Computed values

compound; symmetry; functional; length of lattice vector a [Å]; calculated density [g cm⁻³]; avg. NN distance rNN [Å]
V5CrFe4; P4/mmm; DFT (PBEsol); 2.844; 7.674; 2.447